the third transition state in the aqueous cleavage of the Sn-O bond of Sn(OH)3-OIn(OH)2(H2O) (a cluster model of an oxide of In, Ga, Zn or Sn, such as IGZO or ITO) by H3PO4 (3 further explicit waters, etchant at 1 mol/L, a path on which the metal first binds the new group; at this point: Sn-O breaks) was studied in ωB97M-V/SMD//B3LYP-D4, where its Sn-O Wiberg bond order (bond to the leaving group) equals 0.07 and its IAO atomic charge on the departing O atom equals -0.73 e.

the intermediate in the aqueous cleavage of the Sn-O bond of Sn(CH3)2(OH)-OSn(OH)2CH3 (a cluster model of a tin-oxo resist) by F⁻ (3 further explicit waters, etchant at 1 mol/L, a path on which the metal first binds the new group; at this point: with the bond whole and a new group other than water on the metal) was studied in ωB97M-V/SMD//B3LYP-D4, where its Sn-O Wiberg bond order (bond to the leaving group) equals 0.32, its net atomic charge of the tin centre from intrinsic atomic orbitals equals 1.77 e, its IAO atomic charge on the departing O atom equals -0.90 e and its Sn-F Wiberg bond order (new bond) equals 0.38.

Within ωB97M-V/SMD//B3LYP-D4, the third transition state in the aqueous cleavage of the Sn-O bond of Sn(CH3)2(OH)-OSn(OH)2CH3 (a cluster model of a tin-oxo resist) by HF2⁻ (3 further explicit waters, etchant at 1 mol/L, a path on which the metal first binds the new group; at this point: 2 H transfers) is found to have a Sn-O Wiberg bond order (bond to the leaving group) of 0.50, a net atomic charge of the tin centre from intrinsic atomic orbitals of 1.79 e and an IAO atomic charge on the departing O atom of -0.87 e.